Simulation summary

crystal & space group & case & method & result & experiment \\
\hline
TaMoS$_{4}$ & P$\bar{6}$m2, No. 187 & - & PBE+D3(BJ) & unit cell dimension a 3.227 Å; c 12.00 Å; ρ$_{calc}$ 6.218 g/cm3; average nearest-neighbor distance 2.433 Å & - \\
Cs$_{2}$AuPI$_{6}$ & P4/mmm, No. 123 & - & r2SCAN & unit cell dimension a 5.668 Å; c 12.14 Å; ρ$_{calc}$ 5.345 g/cm3; average nearest-neighbor distance 3.062 Å & - \\
CsVTeO$_{6}$ & Imma, No. 74 & - & PBE+U & unit cell dimension a 7.124 Å; unit cell dimension b 7.275 Å; c 10.18 Å & - \\
GeSiCSn & R3m, No. 160 & - & PBEsol & unit cell dimension a 3.727 Å; c 18.36 Å; ρ$_{calc}$ 5.218 g/cm3; average nearest-neighbor distance 2.094 Å & - \\
Cr$_{3}$FeSi$_{4}$ & R3, No. 146 & - & PBE & unit cell dimension a 6.477 Å; c 7.858 Å; ρ$_{calc}$ 5.656 g/cm3; average nearest-neighbor distance 2.306 Å; shortest bond length from Si to its first coordination sphere 2.241 Å; distance from silicon to the furthest atom in its first coordination sphere 2.871 Å & - \\
VWO$_{5}$ & I4mm, No. 107 & at 3 GPa & PBE & unit cell dimension a 5.114 Å; c 8.848 Å; ρ$_{calc}$ 4.518 g/cm3; average nearest-neighbor distance 1.816 Å; shortest bond length from V to its first coordination sphere 1.786 Å; distance from vanadium to the furthest atom in its first coordination sphere 1.831 Å & - \\
zinc oxide (ZnO) & P4/mmm, No. 123 & - & rVV10 & unit cell dimension a 2.860 Å; c 3.516 Å; ρ$_{calc}$ 4.698 g/cm3; average nearest-neighbor distance 2.022 Å; shortest bond length from Zn to its first coordination sphere 2.022 Å; distance from zinc to the furthest atom in its first coordination sphere 2.022 Å & ZnO (zincite, P63mc): density = 5.68 g/cm³ (specific gravity) \\
EuPbTe$_{2}$ & R$\bar{3}$m, No. 166 & - & PBE & unit cell dimension a 4.647 Å; c 22.85 Å; ρ$_{calc}$ 7.159 g/cm3; average nearest-neighbor distance 3.285 Å & - \\